DFT results

[B2GP-PLYP-D3(BJ)//ωB97X-D3(BJ)] gas-phase dissociation AlMe2(NH2) → AlMe(NH2) + CH3 (remark: not checked against measurements): bond dissociation energy at 0 K = 3.50 eV
[r2SCAN+rVV10] Si3H8/α-cristobalite SiO2(101), single-silanol density 4.9 nm⁻², coverage 0.61 per nm², intact: vacuum level shift on adsorption = 0.02 eV